[ωB97X-D3(BJ)] gaseous Ru(CO)(tBu-dad), name: carbonyl(1,4-di-tert-butyl-1,4-diazabutadiene)ruthenium (remark: a ground state's spin is unsure): charge on the Ru atom from Hirshfeld population analysis (HPA) = 0.32 e, sum of Hirshfeld atomic charges over the CO ligand = -0.20 e, Hirshfeld charge on the 1,4-di-tert-butyl-1,4-diazabutadiene ligand = -0.12 e